Relaxed structures from a DFT study of an As vacancy near the interface of Al2O3 on In0.5Ga0.5As(110)

They can include metastable forms and reference structures, such as a clean host or a free molecule. Learned potentials proposed many of the starting structures, and made any amorphous part.

A periodic cell (Al60As53Ga30H4In24O90, charge -3), relaxed in HSE06:
261
Lattice="11.849 0 0 0 12.4576 0 0.4713 -0.3127 30.4117" pbc="T T T"
As 1.545 4.094 0.224
As 1.539 8.205 0.239
As 7.331 8.254 0.178
As 1.553 12.398 0.355
As 7.769 4.15 0.456
Ga 3.001 6.154 0.542
Ga 9.037 1.918 0.648
Ga 8.874 6.45 0.666
Ga 8.912 10.036 0.707
As 7.698 12.285 0.825
Ga 2.648 2.057 0.949
Ga 2.651 10.263 0.898
H 8.499 12.296 2.112
In 0.143 4.101 2.446
In 6.033 4.139 2.522
In 0.191 8.193 2.495
In 6.005 8.178 2.475
In 0.082 12.331 2.541
As 4.356 6.142 2.623
As 10.36 6.174 2.596
As 10.403 2.004 2.662
As 4.373 2.084 2.673
As 4.339 10.218 2.659
As 10.362 10.216 2.67
In 5.77 12.368 2.715
As 7.515 8.193 4.627
Ga 8.898 1.973 4.684
As 1.581 4.077 4.662
As 7.547 4.06 4.654
Ga 3.027 6.109 4.722
Ga 8.931 6.141 4.674
As 1.628 8.174 4.675
Ga 2.962 10.26 4.75
Ga 8.886 10.265 4.698
As 1.616 12.353 4.671
As 7.489 12.355 4.705
Ga 2.959 2.012 4.765
As 10.241 1.956 6.749
In 5.911 8.18 6.739
In 11.839 8.187 6.744
As 4.306 1.981 6.83
In 5.934 4.038 6.766
In 11.847 4.038 6.791
As 4.324 6.099 6.802
As 10.241 6.111 6.756
As 4.322 10.26 6.785
As 10.233 10.268 6.757
In 11.845 12.343 6.757
In 5.892 12.351 6.818
Ga 8.835 1.927 8.829
Ga 8.837 6.12 8.838
As 1.564 8.171 8.824
As 7.457 8.177 8.832
Ga 8.83 10.258 8.84
As 1.578 12.335 8.831
Ga 2.909 1.991 8.937
As 1.494 4.031 8.932
As 7.482 4.021 8.858
Ga 2.92 6.07 8.886
Ga 2.935 10.247 8.872
As 7.451 12.33 8.887
As 10.188 1.935 10.851
As 10.176 6.087 10.877
In 5.847 8.087 10.945
In 11.801 8.151 10.921
As 4.36 10.239 10.889
As 10.211 10.251 10.869
In 11.816 12.339 10.916
In 5.843 -0.058 11.006
In 5.849 3.998 10.958
As 4.203 6.04 10.982
As 4.19 1.973 11.054
In 11.786 4.013 11.147
As 1.619 8.195 12.931
Ga 8.743 10.28 12.883
As 1.663 12.221 12.923
Ga 8.925 1.943 13.013
As 7.451 3.99 13.031
Ga 8.865 6.071 13.017
As 7.467 8.141 12.998
Ga 3.025 10.2 12.977
As 7.438 -0.082 13.079
Ga 2.727 5.988 13.092
Ga 2.783 1.957 13.245
In 1.057 3.936 13.699
In 11.694 -0.111 14.762
As 10.681 2.269 14.758
As 10.487 5.783 14.841
In 11.671 8.094 14.825
As 10.193 10.225 14.829
As 4.298 6.101 15.022
In 5.805 3.961 15.132
In 5.936 8.12 15.145
As 4.423 10.257 15.081
As 4.345 1.797 15.255
In 6.172 -0.117 15.445
Ga 2.486 6.27 16.692
Ga 2.665 9.876 16.77
Ga 9.515 1.949 16.93
As 7.834 3.877 16.89
Ga 9.068 6.019 16.853
Ga 8.97 10.265 16.95
As 1.499 12.166 16.952
Ga 2.692 2.063 17.074
As 1.311 4.128 17.14
As 1.001 8.137 17.09
As 7.644 8.063 17.175
As 7.949 0.034 17.41
H 3.456 9.488 18.23
O 10.476 10.016 18.24
H 7.301 3.814 18.313
O 3.526 6.686 18.264
O 10.606 2.644 18.401
Al 11.494 11.429 18.541
O 9.95 5.498 18.77
O 3.45 1.468 18.893
Al 11.204 4.251 18.861
O 5.025 4.139 19.084
O 10.589 0.254 19.151
Al 2.223 0.138 19.305
Al 3.833 5.38 19.364
Al 3.924 8.019 19.365
Al 7.182 8.539 19.602
O 5.329 9.121 19.577
O 8.136 9.998 19.602
O 0.942 11.157 19.718
Al 9.888 9.282 19.757
Al 11.174 1.693 19.889
Al 4.086 2.749 19.94
O 8.928 7.791 19.884
O 6.332 11.664 20.024
O 1.166 1.358 20.23
O 2.881 4.143 20.233
Al 9.088 6.126 20.177
O 3.34 11.322 20.239
Al 6.305 4.115 20.314
O 6.004 2.385 20.404
O 4.629 6.639 20.376
O 2.422 8.428 20.375
Al 4.991 10.667 20.366
O 7.417 5.488 20.475
O 0.883 5.834 20.504
O 11.013 3.612 20.61
Al 2.023 10.142 20.559
Al 6.423 0.75 20.722
O 11.419 8.61 20.72
Al 8.3 11.254 20.769
Al 0.931 7.491 20.927
O 10.025 10.67 20.962
O 8.141 0.594 21.1
O 6.818 8.027 21.386
Al 1.759 4.69 21.469
Al 5.984 6.432 21.509
O 3.619 2.166 21.627
O 10.746 1.262 21.692
Al 1.917 1.839 21.731
O 5.508 4.607 21.849
O 9.936 5.989 21.808
Al 11.266 10.001 21.99
O 5.391 0.489 22.089
Al 10.35 4.256 22.125
O 5.057 10.262 22.146
Al 9.096 1.48 22.217
O 1.295 10.047 22.173
O 7.77 10.578 22.405
O 1.221 3.253 22.478
Al 6.532 9.309 22.544
O 8.856 3.222 22.576
O 2.701 5.483 22.741
O 0.674 7.188 22.765
O 1.493 0.57 22.93
Al 4.899 2.046 22.929
Al 11.554 0.472 23.032
Al 10.726 7.217 22.956
O 5.243 6.687 23.099
O 10.531 8.933 23.242
Al 4.41 5.102 23.281
O 11.152 11.307 23.347
Al 4.863 11.701 23.254
O 9.003 0.514 23.708
O 11.226 4.436 23.654
Al 2.035 9.725 23.724
O 6.553 2.093 23.853
Al 2.046 6.684 23.909
O 2.975 8.254 23.868
Al 8.027 11.454 23.934
O 4.363 3.483 23.996
O 4.165 0.825 24.113
Al 7.729 3.411 24.06
O 3.251 10.998 24.134
Al 0.55 3.045 24.234
O 6.221 8.782 24.184
O 11.264 1.616 24.343
O 6.337 11.8 24.255
Al 2.432 0.591 24.446
Al 4.614 7.7 24.384
O 7.013 4.826 24.642
O 10.192 6.731 24.577
Al 10.804 10.101 24.611
O 2.134 2.276 24.931
O 3.712 6.084 24.898
O 0.79 9.75 24.945
O 8.941 10.371 24.966
Al 6.178 0.867 25.197
Al 9.609 1.364 25.2
Al 11.311 5.379 25.203
O 8.922 3.004 25.326
O 0.993 6.431 25.388
Al 3.763 2.828 25.51
O 12.16 3.884 25.802
Al 6.628 8.546 25.896
O 2.121 -0.135 26.03
O 7.814 0.608 25.959
Al 3.347 11.051 25.973
O 7.603 7.05 26.064
Al 9.357 7.061 26.114
O 4.904 8.196 26.12
O 5.077 1.828 26.296
Al 6.923 5.355 26.278
O 10.841 10.331 26.395
O 4.941 11.377 26.351
Al 3.865 5.652 26.619
O 3.067 4.025 26.691
O 10.289 5.686 26.725
Al 0.719 9.966 26.785
Al 9.05 10.132 26.777
O 10.176 1.49 26.858
O 2.575 9.737 26.856
O 7.214 9.84 26.932
Al 9.057 3.085 27.138
O 5.449 5.464 27.08
Al 1.257 6.843 27.13
Al 1.388 3.7 27.183
O 9.517 8.391 27.257
O 2.974 6.995 27.426
O 7.798 4.335 27.465
Al 3.822 8.596 27.501
O 12.214 8.292 27.588
Al 7.973 0.385 27.711
Al 5.811 10.726 27.703
Al 1.813 0.371 27.785
O 1 2.025 27.799
O 0.82 5.286 27.926
O 0.559 11.503 27.95
Al 5.006 1.219 28.041
O 9.133 11.518 27.95
O 6.339 -0.104 28.264
O 3.432 0.593 28.269
Al 11.145 1.905 28.25
O 8.124 2.026 28.274
O 10.458 3.553 28.314
Al 10.93 5.246 28.32
O 4.834 9.545 28.514
Al 10.716 8.271 28.608
Al 7.005 3.343 28.822
Al 10.776 11.514 28.768
O 5.49 2.591 28.95
O 10.54 6.622 29.329
O 10.727 0.74 29.485
O 10.595 9.838 29.469
H 4.527 5.84 29.785

A periodic cell (Al60As53Ga30H4In24O90, charge -3), relaxed in HSE06:
261
Lattice="11.849 0 0 0 12.4576 0 0.4713 -0.3127 30.4117" pbc="T T T"
As 1.622 4.116 0.135
As 1.593 8.223 0.2
As 7.359 8.268 0.163
As 1.603 12.422 0.316
As 7.81 4.16 0.444
Ga 3.066 6.181 0.489
Ga 9.066 1.922 0.645
Ga 8.901 6.468 0.661
Ga 8.938 10.041 0.711
Ga 2.713 10.284 0.836
As 7.733 12.29 0.811
Ga 2.725 2.081 0.866
H 8.539 12.304 2.096
In 0.197 4.121 2.348
In 6.086 4.158 2.503
In 0.249 8.212 2.46
In 6.045 8.202 2.457
In 0.137 12.347 2.506
As 10.462 2.023 2.631
As 4.437 2.101 2.596
As 4.41 6.16 2.573
As 10.416 6.192 2.562
As 4.383 10.24 2.619
As 10.419 10.231 2.643
In 5.82 12.381 2.698
As 1.649 4.093 4.547
As 7.614 4.081 4.621
Ga 8.987 6.165 4.642
As 1.689 8.195 4.638
As 7.576 8.218 4.59
As 1.683 12.371 4.624
Ga 3.027 2.028 4.677
Ga 8.959 1.99 4.661
Ga 3.087 6.129 4.665
Ga 3.028 10.279 4.719
Ga 8.951 10.287 4.669
As 7.554 12.37 4.673
In 11.904 4.061 6.649
As 4.387 1.987 6.721
As 10.311 1.971 6.718
In 6.004 4.048 6.73
As 4.399 6.118 6.734
As 10.31 6.136 6.712
In 5.987 8.198 6.712
In 11.897 8.217 6.704
As 10.308 10.31 6.719
In 11.931 12.37 6.723
As 4.391 10.276 6.758
In 5.973 12.365 6.792
As 1.608 4.036 8.72
As 1.635 -0.083 8.805
Ga 8.911 1.932 8.812
Ga 3.054 2.005 8.849
As 7.578 4.028 8.808
Ga 2.979 6.112 8.798
Ga 8.935 6.111 8.818
As 1.616 8.203 8.784
As 7.596 8.213 8.768
Ga 2.987 10.291 8.839
Ga 8.917 10.309 8.801
As 7.494 12.357 8.893
In 5.883 3.93 10.844
As 4.467 6.147 10.759
As 10.248 1.877 10.868
In 11.913 3.899 10.882
As 10.288 6.021 10.876
In 11.846 8.147 10.879
In 5.988 8.24 10.85
As 4.377 10.297 10.876
As 10.259 10.253 10.857
In 5.781 0.069 10.963
As 4.094 2.062 11.049
In 11.942 12.291 10.973
Ga 3.115 6.096 12.817
As 1.849 0.064 12.895
Ga 1.639 4.198 12.89
Ga 8.841 6.005 12.929
As 1.69 8.162 12.874
Ga 2.936 10.322 12.932
Ga 8.766 10.293 12.865
Ga 8.844 1.916 12.958
As 7.412 3.967 13.006
As 7.51 8.132 12.98
As 7.379 -0.099 13.056
In 11.856 12.226 14.655
In 11.746 8.114 14.779
As 10.207 10.205 14.825
As 10.388 1.895 14.933
As 10.336 5.922 14.909
In 0.237 3.865 15.013
As 4.309 6.086 14.997
As 4.401 10.264 15.027
As 4.136 1.861 15.071
In 5.762 3.885 15.141
In 5.923 8.136 15.107
In 6.01 -0.004 15.41
Ga 2.488 6.286 16.679
Ga 2.691 9.857 16.747
As 7.792 3.83 16.922
Ga 8.96 5.995 16.949
Ga 8.931 10.244 16.941
As 1.512 12.123 16.972
Ga 9.334 1.784 17.129
Ga 2.789 1.985 17.086
As 0.997 8.134 17.078
As 7.583 8.053 17.187
As 7.736 -0.078 17.439
As 1.35 4.098 17.422
H 3.461 9.437 18.214
O 10.44 9.993 18.237
H 7.184 3.837 18.316
O 3.513 6.654 18.269
O 10.508 2.627 18.476
Al 11.492 11.386 18.515
O 9.891 5.489 18.817
O 3.442 1.449 18.939
Al 11.115 4.224 18.95
O 10.581 0.233 19.078
O 4.997 4.129 19.119
Al 2.204 0.117 19.325
Al 3.817 5.378 19.406
Al 3.894 8.015 19.358
Al 7.146 8.535 19.621
O 5.3 9.112 19.601
O 8.109 9.987 19.612
O 0.906 11.144 19.738
Al 9.852 9.282 19.767
Al 11.15 1.636 19.9
O 8.894 7.787 19.899
Al 4.063 2.743 19.98
O 6.32 11.627 20.109
O 1.14 1.339 20.247
Al 9.046 6.131 20.23
O 2.85 4.139 20.256
Al 6.278 4.106 20.349
O 3.312 11.299 20.257
O 5.978 2.376 20.44
O 4.597 6.647 20.396
O 2.388 8.418 20.372
Al 4.96 10.644 20.409
O 7.382 5.483 20.512
O 0.854 5.833 20.527
Al 1.988 10.128 20.576
O 10.982 3.618 20.673
O 11.389 8.609 20.73
Al 6.391 0.738 20.758
Al 8.245 11.238 20.79
Al 0.9 7.489 20.95
O 9.989 10.673 20.97
O 8.115 0.591 21.109
O 6.789 8.021 21.408
Al 1.723 4.684 21.494
Al 5.948 6.431 21.534
O 10.718 1.221 21.684
O 3.587 2.167 21.658
Al 1.886 1.831 21.753
O 5.465 4.606 21.869
O 9.899 5.992 21.85
Al 11.231 10 22
O 5.344 0.481 22.113
Al 9.074 1.471 22.227
Al 10.314 4.261 22.174
O 1.266 10.033 22.19
O 5.022 10.244 22.185
O 7.746 10.562 22.431
O 1.191 3.245 22.499
O 8.833 3.211 22.599
Al 6.506 9.298 22.574
O 2.67 5.476 22.764
O 0.649 7.189 22.786
O 1.469 0.56 22.948
Al 11.53 0.463 23.044
Al 4.868 2.04 22.958
Al 10.704 7.217 22.989
O 5.212 6.684 23.122
Al 4.378 5.098 23.309
O 10.501 8.932 23.255
Al 4.834 11.691 23.284
O 11.127 11.3 23.361
O 8.981 0.504 23.715
O 11.206 4.435 23.689
Al 2.011 9.72 23.741
O 6.528 2.084 23.865
Al 2.021 6.682 23.931
O 2.952 8.251 23.89
O 4.34 3.478 24.021
Al 8.005 11.446 23.955
O 4.144 0.821 24.149
Al 7.703 3.401 24.078
O 6.198 8.77 24.213
O 3.221 10.998 24.153
O 11.234 1.616 24.344
Al 0.531 3.039 24.263
O 6.316 11.795 24.269
Al 4.589 7.696 24.413
Al 2.408 0.58 24.47
O 10.178 6.732 24.607
Al 10.782 10.096 24.628
O 6.996 4.823 24.65
O 2.112 2.266 24.945
O 3.687 6.078 24.918
O 0.766 9.745 24.96
O 8.919 10.364 24.985
Al 6.159 0.859 25.214
Al 9.581 1.354 25.21
Al 11.298 5.374 25.236
O 8.899 2.995 25.339
O 0.974 6.429 25.409
Al 3.742 2.815 25.533
O 12.15 3.877 25.832
Al 6.606 8.536 25.924
O 7.8 0.596 25.966
Al 3.327 11.046 25.995
O 2.101 -0.142 26.055
O 7.583 7.041 26.084
Al 9.335 7.054 26.137
O 4.883 8.19 26.15
O 5.077 1.835 26.313
Al 6.907 5.346 26.289
O 10.82 10.327 26.411
O 4.926 11.366 26.36
Al 3.846 5.642 26.639
O 3.051 4.015 26.711
O 10.262 5.675 26.745
Al 0.7 9.964 26.8
Al 9.031 10.125 26.794
O 10.159 1.479 26.861
O 2.557 9.729 26.872
O 7.195 9.834 26.954
Al 9.045 3.082 27.148
O 5.432 5.45 27.087
Al 1.242 6.843 27.149
Al 1.378 3.696 27.225
O 9.498 8.386 27.273
O 2.958 6.987 27.443
O 7.786 4.331 27.475
Al 3.799 8.591 27.533
O 12.195 8.29 27.596
Al 7.962 0.38 27.72
Al 5.793 10.725 27.719
Al 1.806 0.359 27.824
O 0.99 2.011 27.812
O 0.8 5.291 27.942
O 0.545 11.492 27.96
O 9.117 11.512 27.963
Al 5.009 1.227 28.055
Al 11.135 1.893 28.246
O 6.328 -0.104 28.272
O 3.436 0.603 28.263
O 8.111 2.021 28.279
O 10.452 3.542 28.318
Al 10.914 5.238 28.335
O 4.81 9.554 28.54
Al 10.702 8.27 28.616
Al 7.004 3.344 28.841
Al 10.764 11.508 28.771
O 5.489 2.59 28.98
O 10.542 6.622 29.338
O 10.728 0.734 29.485
O 10.6 9.837 29.47
H 4.597 5.883 29.736

A periodic cell (Al60As53Ga30H4In24O90, net moment 1 μB), relaxed in HSE06:
261
Lattice="11.849 0 0 0 12.4576 0 0.4713 -0.3127 30.4117" pbc="T T T"
As 1.669 4.157 0.193
As 1.673 8.254 0.202
As 7.392 8.265 0.216
As 1.673 0.006 0.317
As 7.836 4.136 0.434
Ga 3.136 6.209 0.503
Ga 9.101 1.909 0.674
Ga 8.929 6.452 0.685
Ga 8.982 10.025 0.749
Ga 2.771 10.322 0.848
As 7.779 12.282 0.847
Ga 2.799 2.127 0.885
H 8.606 12.288 2.121
In 0.277 4.147 2.425
In 6.163 4.184 2.525
In 0.327 8.235 2.457
In 6.106 8.229 2.509
In 0.225 12.38 2.513
As 10.539 2.047 2.647
As 4.507 2.138 2.633
As 4.486 6.183 2.593
As 10.488 6.215 2.579
As 4.462 10.281 2.629
As 10.507 10.26 2.65
In 5.894 12.422 2.733
As 1.785 -0.041 4.642
As 7.723 4.129 4.634
As 1.795 8.243 4.639
As 7.69 8.264 4.615
As 7.661 -0.032 4.694
Ga 9.066 2.042 4.68
Ga 3.117 2.079 4.705
As 1.734 4.139 4.656
Ga 3.176 6.172 4.675
Ga 9.097 6.208 4.666
Ga 3.14 10.328 4.723
Ga 9.056 10.338 4.673
In 0.19 -0.024 6.722
As 4.515 2.058 6.743
In 6.134 4.122 6.731
As 4.527 6.184 6.73
In 6.132 8.246 6.731
In 0.175 8.282 6.699
As 10.427 10.363 6.723
In 6.123 -0.006 6.817
As 10.438 2.045 6.752
In 0.181 4.123 6.795
As 10.446 6.199 6.75
As 4.548 10.345 6.757
As 1.763 -0.009 8.811
Ga 3.133 2.091 8.796
As 7.729 4.126 8.821
Ga 3.124 6.185 8.758
As 7.746 8.232 8.811
As 1.753 8.277 8.786
Ga 3.114 10.36 8.777
Ga 9.031 10.357 8.776
As 7.728 0.021 8.884
Ga 9.15 2.092 8.885
As 1.741 4.135 8.927
Ga 9.156 6.152 8.877
As 4.491 6.202 10.799
As 4.537 10.364 10.797
As 10.366 10.363 10.829
In 6.071 0.022 10.927
In 11.943 -0.003 10.855
As 4.481 2.091 10.858
As 10.592 2.242 10.945
In 6.096 4.14 10.868
In 6.1 8.261 10.852
In 11.964 8.291 10.85
As 10.59 6.061 10.97
In 0.736 4.185 11.447
Ga 2.903 6.163 12.697
Ga 3.202 10.347 12.85
Ga 8.925 10.373 12.838
Ga 9.056 2.101 12.883
In 2.784 2.248 12.928
Ga 9.066 6.165 12.917
As 1.748 8.339 12.886
As 1.693 12.292 12.915
As 7.65 0.051 13.011
As 7.626 4.139 13.01
As 7.66 8.222 12.957
As 4.268 6.134 14.839
As 4.633 10.416 14.846
In 11.859 -0.139 14.883
As 10.248 10.284 14.875
As 10.502 2.084 14.953
As 10.5 6.161 15.008
In 5.959 8.169 14.971
In 12.001 8.37 14.95
As 4.409 2.057 15.142
In 5.972 4.122 15.09
In 6.237 0.058 15.26
Ga 11.72 4.095 15.383
Ga 2.604 6.474 16.633
Ga 3.103 10.371 16.724
As 1.625 -0.087 16.915
Ga 8.882 10.273 16.918
Ga 2.803 2.029 17.009
As 7.89 3.864 16.952
Ga 9.01 6.04 17.011
As 7.529 8.061 17.136
As 1.428 4.273 17.221
As 1.456 8.55 17.15
Ga 9.57 1.822 17.282
As 7.803 0.026 17.414
H 4.077 10.559 17.97
H 7.149 4.009 18.265
O 3.537 6.573 18.309
O 10.287 9.976 18.281
O 10.788 2.82 18.467
O 3.363 1.447 18.9
O 9.935 5.535 18.868
O 10.455 0.471 19.036
O 4.955 4.037 19.142
Al 11.297 4.436 19.118
Al 10.942 11.326 19.203
Al 2.068 0.123 19.283
Al 3.779 5.262 19.419
Al 3.807 7.821 19.532
O 5.11 8.999 19.544
Al 6.996 8.423 19.593
Al 9.696 9.089 19.714
O 8.002 9.856 19.665
O 0.749 11.159 19.726
O 8.719 7.647 19.864
Al 11.141 1.802 19.963
Al 3.992 2.664 19.996
O 6.229 11.548 20.055
O 2.731 4.067 20.204
O 3.154 11.247 20.23
O 1.078 1.342 20.276
Al 8.956 6.018 20.259
O 2.251 8.33 20.331
Al 4.814 10.59 20.295
O 5.91 2.28 20.425
Al 6.211 3.994 20.401
O 0.664 5.672 20.389
O 7.309 5.368 20.539
O 4.485 6.497 20.504
Al 1.841 10.075 20.514
O 10.909 3.589 20.748
O 11.246 8.516 20.652
Al 6.279 0.652 20.759
O 10.026 10.712 20.754
Al 8.053 11.172 20.756
Al 0.744 7.368 20.883
O 8.008 0.495 21.112
O 6.649 7.933 21.367
Al 1.621 4.592 21.481
Al 5.893 6.31 21.592
O 10.634 1.175 21.686
O 3.515 2.141 21.678
Al 1.828 1.768 21.8
O 5.393 4.493 21.9
O 9.787 5.912 21.873
Al 11.149 9.925 21.96
O 5.194 0.394 22.068
O 1.157 9.932 22.138
O 4.941 10.169 22.078
Al 8.977 1.381 22.229
Al 10.171 4.178 22.248
O 7.722 10.455 22.384
O 1.107 3.185 22.518
Al 6.411 9.237 22.529
O 8.71 3.114 22.607
O 2.586 5.421 22.698
O 0.534 7.044 22.69
O 1.384 0.486 22.964
Al 4.79 1.949 22.997
Al 10.599 7.129 23
Al 11.435 0.403 23.054
O 5.16 6.572 23.163
O 10.402 8.857 23.174
Al 4.724 11.582 23.223
Al 4.282 5.011 23.326
O 11.012 11.22 23.278
O 8.913 0.41 23.707
O 11.098 4.367 23.721
Al 1.936 9.649 23.704
O 2.855 8.161 23.812
O 6.417 1.938 23.884
Al 1.93 6.6 23.901
Al 7.926 11.359 23.939
O 4.249 3.4 24.04
Al 7.564 3.268 24.114
O 3.183 10.873 24.124
O 4.057 0.714 24.157
O 6.101 8.712 24.161
O 6.227 11.664 24.169
Al 0.434 2.975 24.296
O 11.149 1.539 24.363
Al 4.49 7.632 24.389
Al 2.314 0.555 24.488
O 6.914 4.73 24.649
O 10.098 6.694 24.62
Al 10.696 10.022 24.586
O 3.557 6.008 24.891
O 0.672 9.671 24.9
O 8.846 10.256 24.942
O 2.035 2.227 24.955
Al 9.471 1.252 25.226
Al 5.964 0.627 25.274
O 8.791 2.89 25.348
Al 11.207 5.321 25.26
O 0.876 6.383 25.378
Al 3.671 2.774 25.574
O 12.065 3.826 25.85
Al 6.525 8.486 25.88
O 2.029 -0.214 26.035
O 7.693 0.441 25.95
Al 3.305 11.022 25.963
O 7.501 6.994 26.061
O 4.792 8.155 26.104
Al 9.25 7.017 26.153
O 4.994 1.79 26.33
Al 6.829 5.289 26.278
O 4.916 11.468 26.284
O 10.753 10.306 26.358
Al 3.752 5.6 26.624
O 2.968 3.974 26.728
O 10.174 5.634 26.755
O 2.502 9.702 26.806
Al 0.634 9.939 26.758
Al 8.964 10.084 26.77
O 10.063 1.392 26.871
O 7.115 9.801 26.893
O 5.344 5.425 27.046
Al 8.96 3.031 27.149
Al 1.156 6.805 27.128
Al 1.298 3.654 27.241
O 9.431 8.358 27.274
O 2.873 6.952 27.414
O 7.705 4.286 27.479
Al 3.713 8.554 27.499
O 12.132 8.265 27.57
Al 7.906 0.323 27.715
Al 5.743 10.723 27.664
Al 1.743 0.305 27.827
O 0.927 1.965 27.816
O 0.723 5.255 27.935
O 0.483 11.444 27.952
O 9.057 11.447 27.967
Al 4.948 1.199 28.077
O 3.383 0.535 28.222
Al 11.066 1.837 28.229
O 6.268 -0.14 28.281
O 8.027 1.969 28.268
O 10.387 3.489 28.293
Al 10.838 5.193 28.341
O 4.726 9.57 28.444
Al 10.647 8.241 28.61
Al 10.707 11.467 28.776
Al 6.947 3.298 28.865
O 5.425 2.55 29.025
O 10.51 6.593 29.337
O 10.693 0.692 29.49
O 10.578 9.8 29.477
H 4.673 5.893 29.754
